Simulation summary

intermetallic Ta$_{2}$Au (Fmmm) was studied in HSEsol, where its electronic density of states near the Fermi level (within about 0.2 eV) equals 0.501 states/eV per atom and its mean magnitude of the group velocity on the Fermi surface equals 6.129 10⁵ m/s. Within HSE06, intermetallic Sr$_{2}$MgSn (110) (Fm$\bar{3}$m) (film thickness 8.5 Å) is found to have a work function φ of 3.1 eV. A neutral Zr vacancy in Hf3Zr3NiSb2 (P31m) (27-atom cell) was studied in r2SCAN, where its mean radial displacement of the defect's first coordination shell (positive outward) equals -0.023 Å and its maximum host-atom displacement Δr$_{max}$ equals 0.082 Å. Within HSE06, Fe at the Si position in La$_{2}$SiO$_{5}$ (P2$_{1}$/c) (1-in-4 replacement) is found to have a lattice parameter along the a axis of 9.319 Å, a b of 7.703 Å, a lattice constant c of 6.979 Å, a mean distance between the dopant and its 4 nearest neighbours of 1.763 Å and a volumetric strain based on volume per atom of 0.996 %. intermetallic ZrTiMoIr (F$\bar{4}$3m) was studied in MS-B86bl, where its electronic density of states near the Fermi level (within about 0.4 eV) equals 0.745 states/eV per atom. Within PBEsol, lanthanum nickel silicide (LaNi$_{4}$Si$_{2}$) (I4/mcm) is found to have an enthalpy of formation of -0.6 eV atom⁻¹. intermetallic Sr$_{4}$Ag (001) (I4/m) (film thickness 8.1 Å) was studied in HSE12s (remark: doubtful: it includes the strain energy of another functional's geometry), where its surface energy per unit area equals 0.4 J/m². Within MACE-MPA-0 (machine-learned potential), Sb substituting for Bi (3-fold site) in Bi4As3 (R-3m) (1 in 16) (remark: doubtful: it relaxed to a cell whose proportions differ from the given one's by over 8%) is found to have a substitution energy E$_{sub}$ of -0.1 eV.